First-principles data

formula, symmetry, theory, result
VP4O12, C2/c, r2SCAN+U, electric field gradient (EFG) V_zz at vanadium nuclei -7.20 ×10²¹ V/m²; (V_xx − V_yy)/V_zz at the V site 0.08; modulus of the vanadium nuclear quadrupole coupling e²Qq/h 9.05 MHz; highest NQR transition frequency for V 1.94 MHz
MgNi2Sn2, Pmmn, r2SCAN, electric field gradient (EFG) V_zz at magnesium nuclei 1.09 ×10²¹ V/m²; (V_xx − V_yy)/V_zz at the Mg site 0.84; modulus of the magnesium nuclear quadrupole coupling e²Qq/h 5.25 MHz; highest NQR transition frequency for Mg 1.43 MHz
Sr6YFe(BO3)6, R-3, r2SCAN+U, electric field gradient (EFG) V_zz at iron nuclei 1.18 ×10²¹ V/m²; (V_xx − V_yy)/V_zz at the Fe site 0.00; electric field gradient (EFG) V_zz at boron nuclei 2.67 ×10²¹ V/m²; (V_xx − V_yy)/V_zz at the B site 0.20; modulus of the boron nuclear quadrupole coupling e²Qq/h 2.62 MHz; highest NQR transition frequency for B 1.32 MHz
LiErGe, P-62m, r2SCAN, electric field gradient (EFG) V_zz at lithium nuclei 0.04 ×10²¹ V/m²; (V_xx − V_yy)/V_zz at the Li site 0.20; modulus of the lithium nuclear quadrupole coupling e²Qq/h 0.043 MHz; highest NQR transition frequency for Li 0.021 MHz
RbSrInBr6, P-31c, r2SCAN+rVV10, electric field gradient (EFG) V_zz at bromine nuclei 23.6 ×10²¹ V/m²; (V_xx − V_yy)/V_zz at the Br site 0.35; modulus of the bromine nuclear quadrupole coupling e²Qq/h 176 MHz; highest NQR transition frequency for Br 89.8 MHz
Mg2RuIrSn4, Amm2, r2SCAN, electric field gradient (EFG) V_zz at ruthenium nuclei -3.80 ×10²¹ V/m²; (V_xx − V_yy)/V_zz at the Ru site 0.82; modulus of the ruthenium nuclear quadrupole coupling e²Qq/h 42.3 MHz; highest NQR transition frequency for Ru 11.5 MHz
La6PdAg, I4/mmm, r2SCAN, electric field gradient (EFG) V_zz at palladium nuclei -2.83 ×10²¹ V/m²; (V_xx − V_yy)/V_zz at the Pd site 0.00; modulus of the palladium nuclear quadrupole coupling e²Qq/h 45.2 MHz; highest NQR transition frequency for Pd 13.6 MHz; electric field gradient (EFG) V_zz at silver nuclei -5.05 ×10²¹ V/m²; (V_xx − V_yy)/V_zz at the Ag site 0.00
Ca8RhPd2, Cm, r2SCAN, electric field gradient (EFG) V_zz at rhodium nuclei 2.77 ×10²¹ V/m²; (V_xx − V_yy)/V_zz at the Rh site 1; electric field gradient (EFG) V_zz at palladium nuclei -7.30 ×10²¹ V/m²; (V_xx − V_yy)/V_zz at the Pd site 0.37; modulus of the palladium nuclear quadrupole coupling e²Qq/h 116 MHz; highest NQR transition frequency for Pd 34.0 MHz
YCo4B4, P42/nmc, r2SCAN, electric field gradient (EFG) V_zz at yttrium nuclei -4.00 ×10²¹ V/m²; (V_xx − V_yy)/V_zz at the Y site 0.02; electric field gradient (EFG) V_zz at cobalt nuclei -2.16 ×10²¹ V/m²; (V_xx − V_yy)/V_zz at the Co site 0.81; modulus of the cobalt nuclear quadrupole coupling e²Qq/h 22.0 MHz; highest NQR transition frequency for Co 4.38 MHz
Zr6NiGa2, P-62m, r2SCAN, electric field gradient (EFG) V_zz at nickel nuclei 9.30 ×10²¹ V/m²; (V_xx − V_yy)/V_zz at the Ni site 0.00; modulus of the nickel nuclear quadrupole coupling e²Qq/h 36.4 MHz; highest NQR transition frequency for Ni 18.2 MHz; electric field gradient (EFG) V_zz at gallium nuclei 9.36 ×10²¹ V/m²; (V_xx − V_yy)/V_zz at the Ga site 0.00
Pd4InAl3, R-3m, r2SCAN, electric field gradient (EFG) V_zz at indium nuclei 0.25 ×10²¹ V/m²; (V_xx − V_yy)/V_zz at the In site 0.00; modulus of the indium nuclear quadrupole coupling e²Qq/h 4.73 MHz; highest NQR transition frequency for In 0.788 MHz
LaRuGe3, I4mm, r2SCAN, electric field gradient (EFG) V_zz at lanthanum nuclei 0.93 ×10²¹ V/m²; (V_xx − V_yy)/V_zz at the La site 0.00; modulus of the lanthanum nuclear quadrupole coupling e²Qq/h 4.65 MHz; highest NQR transition frequency for La 0.995 MHz; electric field gradient (EFG) V_zz at ruthenium nuclei -1.46 ×10²¹ V/m²; (V_xx − V_yy)/V_zz at the Ru site 0.00
CsNiHfS3, P-1, r2SCAN, electric field gradient (EFG) V_zz at cesium nuclei -10.8 ×10²¹ V/m²; (V_xx − V_yy)/V_zz at the Cs site 0.48; modulus of the cesium nuclear quadrupole coupling e²Qq/h 0.894 MHz; highest NQR transition frequency for Cs 0.187 MHz; electric field gradient (EFG) V_zz at nickel nuclei 7.13 ×10²¹ V/m²; (V_xx − V_yy)/V_zz at the Ni site 0.01
C11H8AgN5O3, P-1, r2SCAN+rVV10, electric field gradient (EFG) V_zz at silver nuclei -14.6 ×10²¹ V/m²; (V_xx − V_yy)/V_zz at the Ag site 0.27
CaPbGeO5, C2/c, r2SCAN, electric field gradient (EFG) V_zz at calcium nuclei 5.94 ×10²¹ V/m²; (V_xx − V_yy)/V_zz at the Ca site 0.53; modulus of the calcium nuclear quadrupole coupling e²Qq/h 5.86 MHz; highest NQR transition frequency for Ca 1.22 MHz; electric field gradient (EFG) V_zz at lead nuclei -30.9 ×10²¹ V/m²; (V_xx − V_yy)/V_zz at the Pb site 0.21
LaYGa2O6, Pmc21, r2SCAN, electric field gradient (EFG) V_zz at gallium nuclei -0.95 ×10²¹ V/m²; (V_xx − V_yy)/V_zz at the Ga site 0.88; modulus of the gallium nuclear quadrupole coupling e²Qq/h 3.94 MHz; highest NQR transition frequency for Ga 2.21 MHz